Simulation summary

Q: What does DFT (r2SCAN) give for orthorhombic Sn$_{3}$Zn$_{2}$Ba$_{3}$ [Cmcm, orthorhombic]?
A: The 450 nm reflectance is 40 %, the 550 nm reflectance is 46 %, the 633 nm reflectance is 48 % and the 650 nm reflectance is 49 %.

Q: What does DFT (r2SCAN) give for tetragonal AlGa$_{4}$Zn$_{3}$Ca$_{2}$ [P-4m2, tetragonal]?
A: The 450 nm reflectance is 55 %, the 550 nm reflectance is 57 %, the 633 nm reflectance is 57 % and the 650 nm reflectance is 57 %.

Q: What does DFT (r2SCAN) give for tetragonal Pt$_{2}$Ti$_{2}$La [I4/mmm, tetragonal]?
A: The 450 nm reflectance is 47 %, the 550 nm reflectance is 53 %, the 633 nm reflectance is 58 % and the 650 nm reflectance is 58 %.

Task: estimate the r2SCAN+rVV10 result for monoclinic Ba$_{2}$GeSbAs [P2$_{1}$/m, monoclinic].
Answer: 450 nm reflectance 36 %, 550 nm reflectance 32 %, 633 nm reflectance 32 % and 650 nm reflectance 32 %

Task: estimate the DFT (r2SCAN) result for SrMgAu2Zn [I-4m2].
Answer: 450 nm reflectance 69 %, 550 nm reflectance 66 %, 633 nm reflectance 72 % and 650 nm reflectance 75 %

Task: estimate the DFT (r2SCAN) result for orthorhombic Mg$_{6}$YSr [Amm2, orthorhombic].
Answer: 450 nm reflectance 60 %, 550 nm reflectance 68 %, 633 nm reflectance 73 % and 650 nm reflectance 73 %

Task: estimate the DFT (r2SCAN) result for monoclinic SnAu$_{2}$Ca$_{8}$ [C2/m, monoclinic].
Answer: 450 nm reflectance 53 %, 550 nm reflectance 55 %, 633 nm reflectance 61 % and 650 nm reflectance 61 %

Q: What does DFT (r2SCAN) give for monoclinic Zn$_{7}$Ni$_{3}$ [C2/m, monoclinic]?
A: The 450 nm reflectance is 48 %, the 550 nm reflectance is 43 %, the 633 nm reflectance is 46 % and the 650 nm reflectance is 49 %.

Q: What does DFT (r2SCAN) give for Cu3Au-type Ir$_{3}$Pa?
A: The 450 nm reflectance is 48 %, the 550 nm reflectance is 53 %, the 633 nm reflectance is 50 % and the 650 nm reflectance is 49 %.

Q: What does DFT (r2SCAN) give for monoclinic Mo$_{7}$V$_{3}$ [C2/m, monoclinic]?
A: The 450 nm reflectance is 57 %, the 550 nm reflectance is 60 %, the 633 nm reflectance is 60 % and the 650 nm reflectance is 60 %.

Q: What does DFT (r2SCAN) give for rhombohedral AlPd$_{4}$Mg$_{2}$La [R-3m, rhombohedral]?
A: The 450 nm reflectance is 52 %, the 550 nm reflectance is 58 %, the 633 nm reflectance is 68 % and the 650 nm reflectance is 69 %.

Task: estimate the DFT (r2SCAN) result for tetragonal NiCaAs [I4$_{1}$md, tetragonal].
Answer: 450 nm reflectance 38 %, 550 nm reflectance 51 %, 633 nm reflectance 57 % and 650 nm reflectance 57 %

Q: What does DFT (r2SCAN) give for rhombohedral Sn$_{2}$InPd$_{4}$Ca [R-3m, rhombohedral]?
A: The 450 nm reflectance is 42 %, the 550 nm reflectance is 45 %, the 633 nm reflectance is 52 % and the 650 nm reflectance is 53 %.

Task: estimate the r2SCAN+rVV10 result for Ca2Au2Bi [Cmmm].
Answer: 450 nm reflectance 47 %, 550 nm reflectance 43 %, 633 nm reflectance 54 % and 650 nm reflectance 55 %

Task: estimate the DFT (r2SCAN) result for Ti8C4N3 [C2/m].
Answer: 450 nm reflectance 38 %, 550 nm reflectance 44 %, 633 nm reflectance 48 % and 650 nm reflectance 47 %

Task: estimate the DFT (r2SCAN) result for cubic CuRh$_{2}$Zr [Fm-3m, cubic].
Answer: 450 nm reflectance 51 %, 550 nm reflectance 59 %, 633 nm reflectance 48 % and 650 nm reflectance 50 %

Task: estimate the DFT (r2SCAN) result for monoclinic TaTi$_{2}$Mg$_{3}$N$_{6}$ [C2/m, monoclinic].
Answer: 450 nm reflectance 37 %, 550 nm reflectance 28 %, 633 nm reflectance 22 % and 650 nm reflectance 20 %

Task: estimate the DFT (r2SCAN) result for tetragonal GaRuTi [I4mm, tetragonal].
Answer: 450 nm reflectance 52 %, 550 nm reflectance 49 %, 633 nm reflectance 49 % and 650 nm reflectance 49 %

Q: What does DFT (r2SCAN) give for orthorhombic VZrP [Pnma, orthorhombic]?
A: The 450 nm reflectance is 50 %, the 550 nm reflectance is 51 %, the 633 nm reflectance is 54 % and the 650 nm reflectance is 54 %.

Task: estimate the DFT (r2SCAN) result for TaPd5As [P4/mmm].
Answer: 450 nm reflectance 55 %, 550 nm reflectance 55 %, 633 nm reflectance 60 % and 650 nm reflectance 60 %

Task: estimate the DFT (r2SCAN) result for orthorhombic Zr$_{4}$HfSc$_{3}$ [Pmm2, orthorhombic].
Answer: 450 nm reflectance 56 %, 550 nm reflectance 55 %, 633 nm reflectance 54 % and 650 nm reflectance 54 %

Task: estimate the r2SCAN+rVV10 result for rhombohedral PdY$_{2}$Te [R-3m, rhombohedral].
Answer: 450 nm reflectance 35 %, 550 nm reflectance 26 %, 633 nm reflectance 29 % and 650 nm reflectance 31 %

Task: estimate the DFT (r2SCAN) result for orthorhombic Ga$_{2}$InPt [Cmcm, orthorhombic].
Answer: 450 nm reflectance 64 %, 550 nm reflectance 68 %, 633 nm reflectance 65 % and 650 nm reflectance 65 %

Q: What does r2SCAN+rVV10 give for monoclinic PdRbSe [C2/m, monoclinic]?
A: The 450 nm reflectance is 14 %, the 550 nm reflectance is 21 %, the 633 nm reflectance is 36 % and the 650 nm reflectance is 37 %.

Q: What does DFT (r2SCAN) give for trigonal SnGaBa [P3m1, trigonal]?
A: The 450 nm reflectance is 42 %, the 550 nm reflectance is 37 %, the 633 nm reflectance is 49 % and the 650 nm reflectance is 49 %.

Q: What does r2SCAN+rVV10 give for monoclinic ordered La$_{2}$PTe$_{0.5}$Se$_{0.5}$ [P2/m, monoclinic]?
A: The 450 nm reflectance is 27 %, the 550 nm reflectance is 25 %, the 633 nm reflectance is 17 % and the 650 nm reflectance is 15 %.

Task: estimate the r2SCAN+rVV10 result for cubic Y$_{6}$CaTe$_{8}$ [Fm-3m, cubic].
Answer: 450 nm reflectance 29 %, 550 nm reflectance 16 %, 633 nm reflectance 10 % and 650 nm reflectance 10 %

Task: estimate the r2SCAN+rVV10 result for orthorhombic NiBaAs [Pnma, orthorhombic].
Answer: 450 nm reflectance 32 %, 550 nm reflectance 35 %, 633 nm reflectance 40 % and 650 nm reflectance 41 %

Task: estimate the DFT (r2SCAN) result for orthorhombic Ga$_{9}$Rh$_{2}$Y$_{3}$ [Immm, orthorhombic].
Answer: 450 nm reflectance 54 %, 550 nm reflectance 55 %, 633 nm reflectance 59 % and 650 nm reflectance 60 %

Q: What does DFT (r2SCAN) give for monoclinic Sc$_{5}$SiSe$_{5}$ [C2/m, monoclinic]?
A: The 450 nm reflectance is 33 %, the 550 nm reflectance is 32 %, the 633 nm reflectance is 31 % and the 650 nm reflectance is 31 %.

Task: estimate the DFT (r2SCAN) result for cubic W$_{2}$VTi [F-43m, cubic].
Answer: 450 nm reflectance 51 %, 550 nm reflectance 53 %, 633 nm reflectance 53 % and 650 nm reflectance 53 %

Q: What does DFT (r2SCAN) give for tetragonal Sn$_{3}$Mg$_{5}$Cs$_{2}$ [I4/mmm, tetragonal]?
A: The 450 nm reflectance is 53 %, the 550 nm reflectance is 56 %, the 633 nm reflectance is 53 % and the 650 nm reflectance is 52 %.